First-principles data

| Formula | Case | Theory | Remark | Result |
|---|---|---|---|---|
| isolated slab with 6 metal-atom layers built from bulk ferroelectric Pca21 ZrO2 in the (011) orientation | c-axis polarization, per 38 Å² cell: 1 extra F⁻ on the positive side, 1 F in place of O on the negative side | LDA on r²SCAN+rVV10 geometries | not checked against measurements; the bare film is only metastable | E(modified film + released H2O) − E(bare film + consumed HF), per pair of charges added to the faces -4.157 eV |
| isolated slab with 12 metal-atom layers built from bulk ferroelectric Pca21 Hf0.5Zr0.5O2 in the (101) orientation | c as the polar axis, Hf layers alternating with Zr layers, 37 Å² surface cell with 3 H2O added to each side and 1 H⁺ removed from the positive side and placed on the negative side | PBEsol on r²SCAN+rVV10 geometries | not checked against measurements; the bare film is only metastable | total adsorption energy E_ads of H2O per cell, referenced to the clean film (negative = exothermic) -9.808 eV |
| isolated slab with 12 metal-atom layers built from bulk ferroelectric Pca21 HfO2 in the (101) orientation | polar direction c, 36 Å² surface cell with 1 H⁺ attached to the negative face and 1 OH⁻ to the positive face | LDA on r²SCAN+rVV10 geometries | not checked against measurements; the bare film is only metastable | ΔE per surface charge pair added by H2O uptake, vs. the bare slab (negative if favorable) -4.325 eV |